ωB97M-V//ωB97X-D3(BJ) predicts that the gas-phase dissociation SiF3(acac)⁺ (rearranged) → SiF2(acac) + F⁺ (acac: acetylacetonato) (remark: not checked against measurements) has a dissociation energy (T = 0 K) of 13.12 eV.
ωB97M-V//ωB97X-D3(BJ) predicts that the gas-phase dissociation C2H3Cl⁺ → C2H3 + Cl⁺ (parent molecule: chloroethylene) (remark: not checked against measurements) has a dissociation energy (T = 0 K) of 7.31 eV.
ωB97M-V//ωB97X-D3(BJ) predicts that loss of neutral OH from GaCl₂(OH)⁻ to form GaCl₂⁻ in the gas phase (remark: not checked against measurements) has a dissociation energy (T = 0 K) of 2.59 eV.
ωB97M-V//ωB97X-D3(BJ) predicts that the gas-phase dissociation HfCp(NMe2)2⁻ → HfCp(NMe2) + NMe2⁻ (remark: not checked against measurements; spin-contaminated; more diffuse functions might bind the anion more; the ion is at best metastable) has a dissociation energy (T = 0 K) of 3.39 eV.
ωB97M-V//ωB97X-D3(BJ) predicts that the gas-phase dissociation TiCl3(OCH2CF3)⁺ (rearranged) → TiCl3 + OCH2CF3⁺ (rearranged) (remark: not checked against measurements) has a dissociation energy (T = 0 K) of 0.88 eV.
ωB97M-V//ωB97X-D3(BJ) predicts that SiFClI⁻ formation by gas-phase elimination of atomic I from SiFClI₂⁻ (remark: not checked against measurements) has a dissociation energy (T = 0 K) of 1.42 eV.
ωB97M-V//ωB97X-D3(BJ) predicts that the gas-phase dissociation CFCl3⁺ (in loosely held pieces) → CFCl2 + Cl⁺ (remark: not checked against measurements) has a dissociation energy (T = 0 K) of 5.08 eV.
ωB97M-V//ωB97X-D3(BJ) predicts that the gas-phase dissociation IrCp(thf)⁻ (in loosely held pieces) → Ir(thf)⁻ (as loosely held pieces) + Cp (thf: tetrahydrofuran) (remark: not checked against measurements; a ground state's spin is unsure) has a dissociation energy (T = 0 K) of 2.54 eV.